Simulation summary

According to HSE06 ΔSCF on r2SCAN+rVV10 geometries, a Si atom (bonded to 3 C and N; Si-C 1.86 to 1.88 Å, Si-N 1.88 Å) of intact adsorbed SiMe3(NHSiMe3) on bare β-Si3N4 (0001) surface (adsorbed at an areal density of 0.67/nm²) (remark: not checked against measurements; the surface is metastable, as it has a lower form; at best metastable, as a reacted form is lower) has a shift in Si 2p3/2 binding energy relative to Si bonded to N and 3 C in SiMe3(NHSiMe3) gas of 1.02 eV.

At the PBEsol ΔSCF on r2SCAN+rVV10 geometries level, a Si atom (in CH3Cl2Si; bonded to C and 2 Cl, and to O of the surface) of reacted SiMeCl3 (split into CH3Cl2Si (on O) and Cl (on Hf)) on amorphous HfO2 with a surface OH density of 6.7 nm⁻² (adsorbed at an areal density of 0.84/nm²) (remark: not checked against measurements; one small patch, and a learned potential made the glass; other products may be lower) shows a core-level Si 2p3/2 binding-energy shift (relative to Si bonded to C and 3 Cl in gaseous SiMeCl3) of -1.91 eV.